{"compound": "InSn2As2", "space_group": "R-3m", "method": "r²SCAN", "root-mean-square Fermi velocity [10⁵ m/s]": 9.38, "plasma frequency along a [eV]": 5.54, "plasma frequency along b [eV]": 5.54, "plasma frequency along c [eV]": 4.09}